According to LAK ΔSCF on r2SCAN geometries, an O atom (neighbours Zn at 1.88 Å (which has 3 O), In at 2.01 Å (4 O), In at 2.08 Å (6 O); 2.96 Å from the defect) at an O vacancy holding one H (charge +1; as H on metal; the missing O was bonded to 1 In, 1 Ga and 1 Zn; nearest metals Ga at 1.9 Å, Zn at 2.2 Å, Zn at 2.7 Å, In at 3.0 Å and Ga at 3.7 Å) in amorphous In-Ga-Zn oxide (In:Ga:Zn = 2:1:2) (remark: not checked against measurements; a learned potential made the glass; without the cell's charged background, about 0.2 eV higher per unit of positive charge) has a core-level O 1s binding-energy shift (relative to its element's mean in the defect-free film) of -0.06 eV.
At the HSE06 ΔSCF level, an O atom (bonded to 2 In at 2.07 to 2.11 Å and 1 W at 2.22 Å; bonded to the added W; 6.0 Å into the amorphous InGaZnO4 from the other interface) at W on Ga's site with added H (charge +4; 6.8 Å into the amorphous InGaZnO4 from the interface) in a stack of amorphous SiO2 on an amorphous InGaZnO4 substrate (remark: atoms' shifts narrowly missed their lab check; one small model of the interface; includes a wider rearrangement of the stack; an unsure alignment) shows a core-level O 1s binding-energy shift (relative to the mean line inside the amorphous InGaZnO4 without the defect) of 0.78 eV.
At the HSE06 ΔSCF on r2SCAN geometries level, an O atom (neighbours Ga at 1.81 Å (which has 4 O), In at 2.11 Å (5 O), In at 2.16 Å (6 O)) in amorphous mixed oxide of indium, gallium and zinc in the atomic proportions 3:2:1 (sample 3, generated by quenching, no defect introduced) (remark: not checked against measurements; a learned potential made the glass) shows a core-level O 1s binding-energy shift (relative to its element's mean in the defect-free film) of -0.08 eV.
According to HSE06 ΔSCF on r2SCAN geometries, a defect pair of a magnesium-on-aluminum substitution and a strontium-on-lanthanum substitution (MgAl–SrLa) in rhombohedral LaAlO3 (charge 0, atom: O with 1 O at 1.54 Å, 1 Al at 1.89 Å, 1 Mg at 2.19 Å, 3 La at 2.57 to 3.06 Å and 1 Sr at 2.85 Å, 2.2 Å from the defect) (remark: such values missed their lab check) has a core-level O 1s binding-energy shift (relative to the perfect crystal) of 3.08 eV.
At the r2SCAN ΔSCF level, a hydroxyl's O at interstitial H (charge -1; with two electrons trapped on metals) in amorphous In-Ga mixed oxide with a molar In-to-Ga ratio of 1:1 (remark: a learned potential made the glass; without the cell's charged background, about 0.2 eV higher per unit of positive charge; some sites may ionize in a larger cell; some sites aren't minima in HSE06; most sites include a lasting rearrangement of the glass; most sites are probably less stable than at charge +1) shows a core-level O 1s binding-energy shift (relative to its element's mean in the defect-free film, mean over the 7 sites where it's bonded to 1 In and 1 Ga) of 0.90 eV.
According to r2SCAN ΔSCF, an O atom (neighbours Zn at 2.05 Å (which has 5 O), In at 2.07 Å (5 O), In at 2.20 Å (5 O), In at 2.38 Å (6 O); 3.78 Å from the defect) at an O vacancy (charge 0; the missing O was bonded to 3 In and 1 Zn; nearest metals Zn at 1.8 Å, In at 1.8 Å, In at 2.5 Å, In at 2.7 Å and Zn at 3.8 Å) in amorphous In-Zn oxide (In:Zn = 2:1) (remark: not checked against measurements; a learned potential made the glass) has a core-level O 1s binding-energy shift (relative to its element's mean in the defect-free film) of 0.15 eV.
At the PBEsol ΔSCF on r2SCAN+rVV10 geometries level, an O atom (in CO; bonded to C) of the adsorbed product of the step CoCp(CO)2 → Co(C5H5)(CO)* + CO* on bare TiN(100) (coverage 0.86 per nm²) (remark: not checked against measurements; the product may have lower forms) shows a core-level O 1s binding-energy shift (relative to O bonded to C in gaseous CoCp(CO)2, after adding the adsorbate-free surface's work function) of -3.11 eV.
At the HSE06 ΔSCF level, an O atom (bonded to 1 H at 0.98 Å, 1 Zn at 1.95 Å and 1 Hf at 2.15 Å; bonded to the added H; 0.2 Å into the amorphous HfO2 from the interface) at an O vacancy with added H (charge +3; 1.0 Å into the amorphous HfO2 from the interface) in a stack of amorphous HfO2 on amorphous InGaZn4O7 (remark: atoms' shifts narrowly missed their lab check; one small model of the interface; includes a wider rearrangement of the stack; atoms move off their sites; the passivant doesn't stay bonded at the defect) shows a core-level O 1s binding-energy shift (relative to the same atom without the defect) of 2.37 eV.
According to PBEsol ΔSCF on r2SCAN geometries, an O atom (bonded to 3 Hf at 2.04 to 2.13 Å; 2.6 Å from the defect's centre; 3.8 Å into the monoclinic HfO2(010) from the electrode's outer plane) at interstitial H (1.6 Å into the monoclinic HfO2(010) from the electrode's outer plane) in a stack of Mo(110)/m-HfO2(010)/Mo(110) (+5.6 O/nm²) (remark: atoms' shifts narrowly missed their lab check; one small model of the interface; the shift's zero is unsure by a few tenths of an eV) has a core-level O 1s binding-energy shift (relative to the mean line 3 to 5.5 Å from the metal in the monoclinic HfO2(010) without the defect) of -0.38 eV, an initial-state part of the O 1s shift (relative to the mean line 3 to 5.5 Å from the metal in the monoclinic HfO2(010) without the defect) of -0.36 eV and a final-state (screening) part of the O 1s shift (relative to the mean line 3 to 5.5 Å from the metal in the monoclinic HfO2(010) without the defect) of -0.02 eV.
According to LAK ΔSCF on r2SCAN geometries, an O atom (neighbours Zn at 1.89 Å (which has 4 O), Zn at 1.92 Å (4 O), Zn at 2.00 Å (4 O), Zn at 2.13 Å (3 O); 3.31 Å from the defect) at an O vacancy (charge 0; the missing O was bonded to 1 Ga and 2 Zn; nearest metals Zn at 1.6 Å, Zn at 1.6 Å, Ga at 1.6 Å, Zn at 3.3 Å and Zn at 3.4 Å) in amorphous Ga-Zn oxide (Ga:Zn = 1:2) (remark: not checked against measurements; a learned potential made the glass) has a core-level O 1s binding-energy shift (relative to its element's mean in the defect-free film) of -0.19 eV.
According to PBEsol ΔSCF on HSE06 geometries, an O atom (bonded to 1 Si at 1.64 Å and 2 Zr at 2.08 to 2.75 Å; 3.5 Å from the defect's centre; 0.9 Å into the amorphous SiO2 from the interface) at interstitial H (charge +1; 2.0 Å into the amorphous SiO2 from the interface) in a stack of amorphous ZrO2 on an amorphous SiO2 substrate (remark: atoms' shifts narrowly missed their lab check; one small model of the interface) has a core-level O 1s binding-energy shift (relative to the same atom without the defect) of 0.21 eV, an initial-state part of the O 1s shift (relative to the same atom without the defect) of 0.22 eV and a final-state (screening) part of the O 1s shift (relative to the same atom without the defect) of -0.01 eV.
According to r2SCAN ΔSCF, an O atom (bonded to 1 Al at 1.71 Å and 2 Zr at 1.99 to 2.74 Å; bonded to the added Al; 2.1 Å into the monoclinic ZrO2(010) from the electrode's outer plane) at Al on Ti's site (1.0 Å outside the electrode's outer plane) in a stack of monoclinic ZrO2(010) between TiN(001) electrodes with 5.5 more O per nm² (remark: atoms' shifts narrowly missed their lab check; one small model of the interface; atoms move off their sites; the shift's zero is unsure by a few tenths of an eV) has a core-level O 1s binding-energy shift (relative to the mean line 3 to 5.5 Å from the metal in the monoclinic ZrO2(010) without the defect) of -0.18 eV.
At the PBEsol ΔSCF on HSE06 geometries level, an O atom (bonded to 2 Si at 1.57 to 1.68 Å with an angle of 132°; 2.9 Å from the defect's centre; 3.2 Å into the amorphous SiO2 from the interface at the Ga face (0001) of GaN) at an O vacancy (charge +2; 0.7 Å into the amorphous SiO2 from the interface at the Ga face (0001) of GaN) in a stack of SiO2 on polar-face GaN (remark: atoms' shifts narrowly missed their lab check; one small model of the interface) shows a core-level O 1s binding-energy shift (relative to the mean line inside the amorphous SiO2 without the defect) of 1.88 eV, an initial-state part of the O 1s shift (relative to the mean line inside the amorphous SiO2 without the defect) of 2.23 eV and a final-state (screening) part of the O 1s shift (relative to the mean line inside the amorphous SiO2 without the defect) of -0.35 eV.
At the r2SCAN ΔSCF level, an O atom (of a hydroxyl; neighbours Zn at 1.99 Å (which has 4 O), Zn at 2.03 Å (4 O), Zn at 2.31 Å (5 O); H at 0.966 Å; 0.97 Å from the defect) at an O vacancy holding two H (charge +2; as one H on metal and a hydroxyl; the missing O was bonded to 4 Zn; nearest metals Zn at 1.9 Å, Zn at 1.9 Å, Zn at 2.3 Å, Zn at 2.9 Å and Zn at 3.1 Å) in amorphous Ga-Zn mixed oxide with a molar Ga-to-Zn ratio of 1:5 (remark: a learned potential made the glass; without the cell's charged background, about 0.2 eV higher per unit of positive charge) shows a core-level O 1s binding-energy shift (relative to its element's mean in the defect-free film) of 1.36 eV.
At the r2SCAN ΔSCF level, an O atom (neighbours Zn at 1.90 Å (which has 4 O), In at 2.07 Å (5 O), In at 2.11 Å (5 O); 2.89 Å from the defect) at an O vacancy (charge +2; the missing O was bonded to 3 In and 1 Zn; nearest metals Zn at 2.1 Å, In at 2.5 Å, In at 2.6 Å, In at 2.8 Å and Zn at 3.1 Å) in amorphous mixed oxide of indium, gallium and zinc in the atomic proportions 5:1:3 (remark: not checked against measurements; a learned potential made the glass; includes a lasting rearrangement of the glass; without the cell's charged background, about 0.2 eV higher per unit of positive charge) shows a core-level O 1s binding-energy shift (relative to its element's mean in the defect-free film) of -0.75 eV.
At the HSE06 ΔSCF on r2SCAN geometries level, a defect pair of a hafnium-on-yttrium substitution and a missing oxygen atom (HfY–VO) in cubic Y2O3 (Ia-3, No. 206) (charge +1, on the Y site with 6 O at 2.25 to 2.33 Å, atom: O with 1 Hf at 2.09 Å and 3 Y at 2.30 to 2.37 Å, 2.1 Å from the defect) (remark: such values missed their lab check) shows a core-level O 1s binding-energy shift (relative to the perfect crystal) of 0.58 eV.
At the HSE06 ΔSCF on r2SCAN geometries level, a defect pair of a native oxygen interstitial and a native oxygen interstitial (O_{i}–O_{i}) in hexagonal La2O3 (charge -2, on the O site with 6 La at 2.73 Å, atom: O with 1 O at 1.46 Å and 4 La at 2.46 to 3.19 Å, part of the defect) (remark: such values missed their lab check) shows a core-level O 1s binding-energy shift (relative to the mean over O's sites in the perfect crystal) of 2.63 eV.
According to HSE06 ΔSCF, an added O atom (bonded to 1 O at 1.47 Å, 1 Al at 1.89 Å and 1 Ga at 2.13 Å; 0.9 Å into the amorphous InGa3Zn2O8 from the interface) at interstitial O (charge 0; 0.9 Å into the amorphous InGa3Zn2O8 from the interface) in a stack of amorphous Al2O3 on an amorphous InGa3Zn2O8 substrate (remark: atoms' shifts narrowly missed their lab check; one small model of the interface) has a core-level O 1s binding-energy shift (relative to the mean line inside the amorphous InGa3Zn2O8 without the defect) of 1.77 eV.
At the PBEsol ΔSCF on HSE06 geometries level, an O atom (bonded to 3 Al at 1.77 to 1.98 Å; 2.1 Å from the defect's centre; 4.7 Å into the amorphous Al2O3 from the interface) at an O vacancy (charge +2; 4.3 Å into the amorphous Al2O3 from the interface) in a stack of amorphous Al2O3 on amorphous InGaZnO4 (remark: atoms' shifts narrowly missed their lab check; one small model of the interface; includes a wider rearrangement of the stack) shows a core-level O 1s binding-energy shift (relative to the mean line inside the amorphous Al2O3 without the defect) of 0.34 eV, an initial-state part of the O 1s shift (relative to the mean line inside the amorphous Al2O3 without the defect) of 0.45 eV and a final-state (screening) part of the O 1s shift (relative to the mean line inside the amorphous Al2O3 without the defect) of -0.11 eV.
According to r2SCAN ΔSCF, an O atom (neighbours Ga at 1.87 Å (which has 5 O), Zn at 1.97 Å (4 O), In at 2.18 Å (6 O), In at 2.49 Å (6 O)) in amorphous In-Ga-Zn oxide (In:Ga:Zn = 2:1:3) (defect-free, quenched sample 6) (remark: not checked against measurements; a learned potential made the glass) has a core-level O 1s binding-energy shift (relative to its element's mean in the defect-free film) of -0.48 eV.
At the HSE06 ΔSCF on r2SCAN+rVV10 geometries level, an O atom (in C3H9OSi; bonded to C and Si; accepting an H bond from O) of the adsorbed product of the step O-H* + SiHMe(OEt)2 → O-SiHMe(OEt)* + EtOH on OH-terminated amorphous SiO2 (4.1 OH nm⁻²) (surface coverage 0.69 nm⁻²) (remark: not checked against measurements; one small patch, and a learned potential made the glass; the surface is metastable, as it has a lower form; the product may have lower forms) shows a core-level O 1s binding-energy shift (relative to O bonded to C and Si in gaseous SiHMe(OEt)2) of 0.49 eV.
At the PBEsol ΔSCF on r2SCAN geometries level, an O atom (bonded to 2 Al at 1.72 to 1.86 Å and 1 La at 2.29 Å; bonded to the added La; 3.5 Å into the amorphous Al2O3 from the electrode's outer plane) at La on Al's site (2.4 Å into the amorphous Al2O3 from the electrode's outer plane) in a stack of amorphous Al2O3 film with Mo(110) top and bottom electrodes and 6.2 × 10¹⁴ cm⁻² of extra oxygen (remark: atoms' shifts narrowly missed their lab check; one small model of the interface; the stack has a lower, rebuilt form) shows a core-level O 1s binding-energy shift (relative to the same atom without the defect) of -0.59 eV, an initial-state part of the O 1s shift (relative to the same atom without the defect) of -0.36 eV and a final-state (screening) part of the O 1s shift (relative to the same atom without the defect) of -0.23 eV.
At the HSE06 ΔSCF level, an O atom (bonded to 2 Si at 1.62 to 1.65 Å with an angle of 168°; 4.4 Å from the defect's centre; 0.5 Å into the amorphous Si4O5N2 from the interface) at an O vacancy with added H (charge 0; spin moment 1 μB; 0.3 Å into the amorphous Si4O5N2 from the interface) in a stack of Si(001)–Si4O5N2 interface (remark: atoms' shifts narrowly missed their lab check; one small model of the interface; the mean of any spin-split line) shows a core-level O 1s binding-energy shift (relative to the same atom without the defect) of -0.03 eV.
According to HSE06 ΔSCF, an O atom (bonded to 3 Al at 1.85 to 1.94 Å; 5.0 Å from the defect's centre; 0.6 Å into the amorphous Al2O3 from the interface) at an O vacancy (charge +2; 1.0 Å into the amorphous InGaZn4O7 from the interface) in a stack of amorphous Al2O3 on an amorphous InGaZn4O7 substrate (remark: atoms' shifts narrowly missed their lab check; one small model of the interface; includes a wider rearrangement of the stack) has a core-level O 1s binding-energy shift (relative to the same atom without the defect) of 1.14 eV.
At the PBEsol ΔSCF on r2SCAN+rVV10 geometries level, an O atom (in a molecule with no bond to the surface; bonded to C and Hf; O-C 1.42 Å, O-Hf 1.91 Å) of intact adsorbed Hf(OtBu)4 on β-Si3N4(0001) with 6.0 NH2 and 6.0 NH per nm² (coverage 0.67 per nm²) (remark: not checked against measurements) shows a core-level O 1s binding-energy shift (relative to O bonded to C and Hf in gaseous Hf(OtBu)4) of -0.12 eV.
According to HSE06 ΔSCF, an O atom (bonded to 3 Hf at 1.97 to 2.27 Å; 3.6 Å into the amorphous HfO2 from the SiO2/HfO2 interface nearest the channel's lower face) in a stack of HfO2/SiO2 on Si0.5Ge0.5(001) strained to Si (remark: atoms' shifts narrowly missed their lab check; one small model of the interface; the alloy is an ordered stand-in; includes this model's interface dipole) has a core-level O 1s binding-energy shift (relative to the mean line inside the amorphous SiO2 on the channel's upper face) of -1.38 eV.
According to PBEsol ΔSCF on r2SCAN geometries, an O atom (bonded to 1 Ti at 1.92 Å and 2 Zr at 2.00 to 2.06 Å; 2.5 Å from the defect's centre; 1.9 Å into the orthorhombic Hf0.5Zr0.5O2 from the electrode's outer plane that the polarization points away from) at interstitial N (1.4 Å outside the electrode's outer plane that the polarization points away from) in a stack of orthorhombic Hf0.5Zr0.5O2 slab between the (111) surfaces of two TiN electrodes, with a further 5.6 O atoms per square nanometre (remark: atoms' shifts narrowly missed their lab check; one small model of the interface; the oxide has a head-to-head domain wall; includes a wider rearrangement of the stack; atoms move off their sites; the shift's zero is unsure by a few tenths of an eV) has a core-level O 1s binding-energy shift (relative to the mean line 3 to 5.5 Å from the metal in the orthorhombic Hf0.5Zr0.5O2 without the defect) of -1.59 eV, an initial-state part of the O 1s shift (relative to the mean line 3 to 5.5 Å from the metal in the orthorhombic Hf0.5Zr0.5O2 without the defect) of -1.25 eV and a final-state (screening) part of the O 1s shift (relative to the mean line 3 to 5.5 Å from the metal in the orthorhombic Hf0.5Zr0.5O2 without the defect) of -0.34 eV.
At the PBEsol ΔSCF on HSE06+D3(BJ) geometries level, an O atom (bonded to 2 Al at 1.70 to 1.71 Å with an angle of 111°; 0.0 Å from the defect's centre; 1.6 Å into the amorphous Al2O3 from the interface) at an O dangling bond (backed by two Al) (charge -1; 1.6 Å into the amorphous Al2O3 from the interface) in a stack of monolayer MoS2 capped with amorphous Al2O3 (remark: atoms' shifts narrowly missed their lab check; one small model of the interface) shows a core-level O 1s binding-energy shift (relative to the same atom without the defect) of -4.03 eV, an initial-state part of the O 1s shift (relative to the same atom without the defect) of -3.33 eV and a final-state (screening) part of the O 1s shift (relative to the same atom without the defect) of -0.70 eV.
According to PBEsol ΔSCF on HSE06 geometries, an O atom (bonded to 3 Ga at 1.89 to 1.93 Å; 3.0 Å from the defect's centre; 1.4 Å into the β-Ga2O3 from the interface) at interstitial H (charge -1; 1.1 Å into the β-Ga2O3 from the interface) in a stack of SiO2 (amorphous) on Ga2O3(-201) (β phase) (remark: atoms' shifts narrowly missed their lab check; one small model of the interface; includes a wider rearrangement of the stack; a lower structure may be missing) has a core-level O 1s binding-energy shift (relative to the mean line inside the β-Ga2O3 without the defect) of -1.12 eV, an initial-state part of the O 1s shift (relative to the mean line inside the β-Ga2O3 without the defect) of -1.09 eV and a final-state (screening) part of the O 1s shift (relative to the mean line inside the β-Ga2O3 without the defect) of -0.03 eV.
According to PBEsol ΔSCF on r2SCAN geometries, a chromium-on-zirconium substitution (CrZr) in monoclinic ZrO2 (charge +2, atom: O with 1 Cr at 1.67 Å and 2 Zr at 2.40 to 2.47 Å, 1.7 Å from the defect) (remark: such values missed their lab check; metastable, as the same atoms form a lower defect; the ground state's spin is unsure; less sure, as charge may have moved towards the hole) has a core-level O 1s binding-energy shift (relative to the same site in the perfect crystal) of 1.44 eV and a core-level O 1s binding-energy shift (relative to the mean over O's sites in the perfect crystal) of 1.22 eV.
According to PBEsol ΔSCF on HSE06 geometries, an O atom (bonded to 2 Si at 1.70 to 1.73 Å and 1 Zr at 2.27 Å; 3.7 Å from the defect's centre; 0.1 Å into the amorphous Hf0.5Zr0.5O2 from the interface) at an O vacancy (charge +2; 3.1 Å into the amorphous SiO2 from the interface) in a stack of amorphous Hf0.5Zr0.5O2 on amorphous SiO2 (remark: atoms' shifts narrowly missed their lab check; one small model of the interface; includes a wider rearrangement of the stack) has a core-level O 1s binding-energy shift (relative to the mean line inside the amorphous Hf0.5Zr0.5O2 without the defect) of 2.49 eV, an initial-state part of the O 1s shift (relative to the mean line inside the amorphous Hf0.5Zr0.5O2 without the defect) of 1.43 eV and a final-state (screening) part of the O 1s shift (relative to the mean line inside the amorphous Hf0.5Zr0.5O2 without the defect) of 1.06 eV.
According to HSE06 ΔSCF on r2SCAN geometries, an O atom (of a hydroxyl; neighbours Zn at 2.03 Å (which has 4 O), Ga at 2.09 Å (5 O), Zn at 2.09 Å (4 O); H at 0.973 Å; 0.97 Å from the defect) at interstitial H (charge +1; as a hydroxyl; nearest metals Ga at 2.3 Å, Zn at 2.5 Å, Zn at 2.5 Å, Ga at 2.9 Å and Ga at 3.1 Å) in amorphous Ga-Zn mixed oxide with a molar Ga-to-Zn ratio of 2:1 (remark: a learned potential made the glass; without the cell's charged background, about 0.2 eV higher per unit of positive charge) has a core-level O 1s binding-energy shift (relative to its element's mean in the defect-free film) of 1.87 eV.